the gas-phase dissociation Si(OH)4 → Si(OH)3 + OH by B2GP-PLYP-D3(BJ)//ωB97X-D3(BJ) (remark: not checked against measurements) → bond dissociation energy at 0 K 5.82 eV
amorphous InGaZnO4 (cooled at 3 K/ps), O atom (bonded to 2 In and 2 Zn; 2.17 Å from the defect) at interstitial H (charge -1; as H on metal; nearest metals In at 1.8 Å, Zn at 1.9 Å, Zn at 2.1 Å, Zn at 2.3 Å and In at 3.2 Å) by LAK on r2SCAN geometries (remark: such values missed their lab check; a learned potential made the glass; usually not the lowest form at this charge; includes a lasting rearrangement of the glass) → quadrupole coupling C_Q of ¹⁷O 3.01 MHz
baddeleyite-type HfO2, interstitial titanium atom, net spin 0 μB at charge +4 and 1 μB at charge +3 by HISS (remark: the host also self-traps holes; such values missed their lab check) → emission width at 0 K (hole capture at charge +3) 0.51 eV
transition state of the gas-phase reaction Hf(N(CH3)2)3Cp + SiH3NHSiH3 → Hf(N(SiH3)2)(N(CH3)2)3 + CpH, singlet path; second reactant: a molecular model of an imide bridge; surface modeled: silicon nitride by ωB97X-D3(BJ) → magnitude of the imaginary frequency 1236 cm-1, Hf-Si distance (additional bond between the two reactants) 3.04 Å, Hf-Si Mayer bond order (additional bond between the two reactants) 0.16, total Hirshfeld charge on the first reactant's atoms 0.08 e